First-principles data

When an isolated neutral N–V atom pair (zero of energy at infinitely separated atoms, lowest electronic state obtained) is calculated with scalar-relativistic PBE0 (remark: not checked against measurements), the pair interaction energy at an interatomic distance of 0.1 Å is 11619.0 eV, the pair interaction energy at an interatomic distance of 0.125 Å is 8127.4 eV, the pair interaction energy at an interatomic distance of 0.15 Å is 5955.8 eV, the pair interaction energy at an interatomic distance of 0.2 Å is 3452.8 eV, the pair interaction energy at an interatomic distance of 0.25 Å is 2144.2 eV and the pair interaction energy at an interatomic distance of 0.3 Å is 1412.7 eV. When the gas-phase dissociative electron attachment e⁻ + TeMe(SH) → TeMe + SH⁻ is calculated with CCSD(T)//ωB97X-D3(BJ) (remark: not checked against measurements), the thermodynamic threshold energy at 0 K is -0.08 eV.